Computed values

We ran PBEsol on HSE06 bands on mobile holes (h⁺) in Al₄CO₄ (space group Cmc2₁) (remark: At their thermal speed the carriers would travel less than 0.5 nm between collisions, so transport in bands, which the calculation assumes, doesn't hold) and found that its highest phonon energy is 119 meV.